First-principles data

Ca₄Ti₃SnSi₄O₂₀(112̄) (P1̄, no. 2) was studied in r2SCAN, where its IP equals 6.82 eV.
ZrCoBi(110) (F4̄3m, no. 216) (ISPIN = 1) was studied in r²SCAN+rVV10, where its IP equals 4.13 eV.